Calculated properties

According to PBE+D3(BJ), Au on the Pd site in PdS2 (space group Pbca, orthorhombic) (dopant: Au, 12.5%) has a unit cell dimension a of 5.574 angstrom, a cell length b of 5.631 angstrom, a lattice parameter c of 6.988 angstrom, an average bond length at the dopant site (4 nearest neighbors) of 2.445 angstrom and a per-atom volume change ΔV/V0 of 0.602 %.

At the GGA-PBE level, ZrCe2O6 (space group P-3m1, trigonal) shows a unit cell dimension a of 3.801 angstrom, a lattice parameter c of 9.193 angstrom, a crystallographic density Dx of 6.750 g/cm3, a mean nearest-neighbour (NN) spacing of 2.266 angstrom and a shortest interatomic distance d_min of 2.157 angstrom.

According to GGA-PBEsol, N substituting for O (next to 2 Mg and 4 Zn) in Mg2ZnO3 (space group I4/mmm) (under +0.75% of biaxial strain in the (001) plane, 16.7% N) has a unit cell dimension a of 3.019 angstrom, a lattice parameter c of 12.78 angstrom, an average bond length at the dopant site (6 nearest neighbors) of 2.131 angstrom and a per-atom volume change ΔV/V0 of 1.427 %.

At the LDA level, Zn on the Al site (next to 1 As and 3 Sb) in ordered AlAs0.5Sb0.5 (space group R3m, rhombohedral) (biaxial ε∥ = +1.5% in (0001) ({111} in cubic indices), 1/14 substitution) shows a unit cell dimension a of 4.225 angstrom, a lattice parameter c of 20.34 angstrom, an average bond length at the dopant site (4 nearest neighbors) of 2.536 angstrom and a per-atom volume change ΔV/V0 of 0.321 %.

At the PBE+D3(BJ) level, Br on the S site in WTaS2Se2 (space group P-6m2, hexagonal) (1 in every 8 substituted) shows a unit cell dimension a of 3.294 angstrom, a lattice parameter c of 12.37 angstrom, an average bond length at the dopant site (3 nearest neighbors) of 2.627 angstrom and a per-atom volume change ΔV/V0 of 0.295 %.

At the GGA-PBE level, In on the Ge site (site 7 of 8) in SnGe4Si (space group P3m1, trigonal) (1 in every 24 substituted) shows a unit cell dimension a of 4.170 angstrom and an average bond length at the dopant site (4 nearest neighbors) of 2.632 angstrom.

At the GGA-PBEsol level, Zr5CN4 (space group R-3m, rhombohedral) shows a unit cell dimension a of 3.237 angstrom and a lattice parameter c of 39.62 angstrom.

At the GGA-PBEsol level, Zr on the Ta site in ordered KTa0.5Nb0.5O3 (space group P4/mmm, tetragonal) (1 in every 4 substituted) shows a unit cell dimension a of 4.009 angstrom, a lattice parameter c of 8.021 angstrom, an average bond length at the dopant site (6 nearest neighbors) of 2.076 angstrom and a per-atom volume change ΔV/V0 of 1.762 %.

According to GGA-PBEsol, a two-dimensional structure of AuBr has a unit cell dimension a of 5.752 angstrom, a cell length b of 5.872 angstrom and a height difference Δz between the highest and lowest atoms of 4.012 angstrom.

At the GGA-PBEsol level, Co substituting for Cu (site 1 of 2) in Cu2ZnGeTe4 (space group I-4) (under +0.8% of biaxial strain in the (001) plane, 12.5% Co) shows a unit cell dimension a of 6.023 angstrom, a lattice parameter c of 11.76 angstrom, an average bond length at the dopant site (4 nearest neighbors) of 2.456 angstrom and a per-atom volume change ΔV/V0 of -0.283 %.

According to r²SCAN, Pt on the Ni site in NiSi (space group Pmmn, orthorhombic) (1 in every 16 substituted) has a unit cell dimension a of 3.147 angstrom, a cell length b of 3.147 angstrom, a lattice parameter c of 4.680 angstrom, an average bond length at the dopant site (10 nearest neighbors) of 2.555 angstrom and a per-atom volume change ΔV/V0 of 2.461 %.

At the GGA-PBEsol level, Al on the Si site (site 1 of 2) in ordered Sn0.2Si0.3Ge0.5 (space group I-4m2, tetragonal) (1 in every 9 substituted) shows a unit cell dimension a of 4.079 angstrom, a lattice parameter c of 29.11 angstrom, an average bond length at the dopant site (4 nearest neighbors) of 2.484 angstrom and a per-atom volume change ΔV/V0 of 0.702 %.

According to r²SCAN, Cd on the Mg site (next to 2 Cu and 10 Mg) in CuMg6Sb (space group Amm2, orthorhombic) (dopant: Cd, 8.33%) has a unit cell dimension a of 4.955 angstrom, a cell length b of 6.123 angstrom, a lattice parameter c of 11.04 angstrom, an average bond length at the dopant site (12 nearest neighbors) of 3.086 angstrom and a per-atom volume change ΔV/V0 of -1.590 %.

According to LDA, YLa3O6 (space group Cm, monoclinic) has a unit cell dimension a of 13.46 angstrom, a cell length b of 3.831 angstrom and a lattice parameter c of 6.609 angstrom.

According to LDA, Mg3ZnO4 (space group R-3m) has a unit cell dimension a of 2.958 angstrom and a lattice parameter c of 57.76 angstrom.

At the GGA-PBEsol level, In5AlAs6 (space group Cm, monoclinic) shows a unit cell dimension a of 7.367 angstrom, a cell length b of 12.76 angstrom, a lattice parameter c of 7.371 angstrom, a crystallographic density Dx of 5.339 g/cm3, a mean nearest-neighbour (NN) spacing of 2.559 angstrom and an angle between the a and c axes of the conventional cell of 109.4 degrees.

According to GGA-PBE, Al substituting for Si in GeSi2O6 (space group C2) (25% Al) has a unit cell dimension a of 8.869 angstrom, a cell length b of 5.112 angstrom, a lattice parameter c of 5.751 angstrom, an average bond length at the dopant site (4 nearest neighbors) of 1.753 angstrom and a per-atom volume change ΔV/V0 of 6.273 %.

According to PBE+D3(BJ), MoSeTe (space group R3m) has a unit cell dimension a of 3.390 angstrom, a lattice parameter c of 19.68 angstrom, a crystallographic density Dx of 7.697 g/cm3, a mean nearest-neighbour (NN) spacing of 2.594 angstrom and a mean interlayer spacing ⟨d⟩ of 6.559 angstrom.

According to GGA-PBEsol, P on the Ge site (3-fold site) in ordered Sn0.25Si1.25Ge0.5C (space group P3m1, trigonal) (dopant: P, 25%) has a unit cell dimension a of 3.317 angstrom, a lattice parameter c of 17.92 angstrom, an average bond length at the dopant site (3 nearest neighbors) of 2.210 angstrom and a per-atom volume change ΔV/V0 of 0.731 %.

According to rev-vdW-DF2, ordered Sn0.5Ge0.5S0.5Se0.5 (space group Pm, monoclinic) has a unit cell dimension a of 4.425 angstrom, a cell length b of 3.935 angstrom and a lattice parameter c of 11.07 angstrom.

According to GGA-PBEsol, Sn on the Zr site in WZrN2 (space group P-6m2, hexagonal) (dopant: Sn, 12.5%) has a unit cell dimension a of 3.654 angstrom, a lattice parameter c of 4.381 angstrom, an average bond length at the dopant site (5 nearest neighbors) of 2.091 angstrom and a per-atom volume change ΔV/V0 of 0.737 %.

At the GGA-PBE level, Si on the Al site (next to 1 N) in Al3GaN3P (space group P3m1, trigonal) (1 in every 12 substituted) shows a unit cell dimension a of 3.316 angstrom, a lattice parameter c of 10.96 angstrom, an average distance from the impurity site to its closest neighbour of 1.838 angstrom and a per-atom volume change ΔV/V0 of -0.077 %.

According to GGA-PBEsol, In on the Mg site in ilmenite-type SnMgO3 (space group R-3, rhombohedral) (1 in every 8 substituted) has a unit cell dimension a of 5.329 angstrom, a lattice parameter c of 14.18 angstrom, an average bond length at the dopant site (6 nearest neighbors) of 2.193 angstrom and a per-atom volume change ΔV/V0 of 2.474 %.

According to LDA, In2PAs (space group P3m1) has a unit cell dimension a of 4.184 angstrom and a lattice parameter c of 20.66 angstrom.